Formula, Symmetry, Method, Remark, Energy relative to the P63mc (form 1) structure [meV/atom]
SiC, P-6m2, DFT (LDA), doubtful: it includes the strain energy of another functional's geometry, 1283